Nb3Pt8Zr (Immm) / HSE06 hybrid DFT / formation energy -0.94 eV per atom
HfN5Y4 (I4/m) / DFT (PBEsol) / formation energy -1.94 eV per atom
AlCu2O8Sc3 (R-3m) / r2SCAN meta-GGA / formation energy -2.74 eV per atom
Ge7Se6Te (C2/m) / r2SCAN meta-GGA / formation energy -0.11 eV per atom
Rb2NbBr6 (Fm-3m) / PET-MAD-S 1.6 (machine-learned potential) / formation energy -1.63 eV per atom
C2GaSiZr4 (P-6m2) / MS2 (remark: doubtful: it includes the strain energy of another functional's geometry) / formation energy -0.80 eV per atom
CoNiAl2 (Pmma) / RPA@r2SCAN / formation energy -0.54 eV per atom
CoIn4La (Cmcm) / DFT (PBEsol) / formation energy -0.37 eV per atom
TiMo2NbTe8 (Pmm2) / BEEF-vdW (remark: doubtful: it includes the strain energy of another functional's geometry) / formation energy -0.33 eV per atom
Cd6S2SeTe3 (P3m1) / DFT (PBEsol) / formation energy -0.45 eV per atom
CuNiPdSn (Pmmm) / optB86b-vdW / formation energy -0.24 eV per atom
Ag2AuCa2Ni7 (Pm) / optB86b-vdW (remark: doubtful: it includes the strain energy of another functional's geometry) / formation energy -0.14 eV per atom
AgCuNi4 (Amm2) / r2SCAN meta-GGA / formation energy 0.21 eV per atom
U2Nb (P6/mmm) / HSE06 hybrid DFT / formation energy 0.00 eV per atom
HfV2C2 (C2) / DFT (PBEsol) / formation energy -0.54 eV per atom
Al2Cu3Zn (Imma) / MACE-MPA-0 (machine-learned potential) / formation energy -0.16 eV per atom
CaF6Ni (R-3) / DFT-LDA / formation energy -2.58 eV per atom
Bi2FeZr6 (P-62m) / r2SCAN meta-GGA / formation energy -0.32 eV per atom
AlPdTcTi (F-43m) / MS2 / formation energy -0.73 eV per atom
Ni9Sb2Zn (I4/mmm), I4/mmm order with 56% unlike pairs / DFT (PBEsol) / formation energy -0.18 eV per atom
PbTe7Zn6 (R3m) / r2SCAN meta-GGA / formation energy -0.50 eV per atom
Co3Cu3Bi2 (Amm2) / DFT (PBEsol) / formation energy 0.32 eV per atom
orthorhombic antimony selenide (Pnma) / DFT-LDA (remark: doubtful: it includes the strain energy of another functional's geometry) / formation energy -0.25 eV per atom [observed: formation enthalpy -127.7 kJ/mol (298 K)]
AgCSc2Sn (P4/mmm) / vdW-DF (remark: doubtful: it includes the strain energy of another functional's geometry) / formation energy -0.35 eV per atom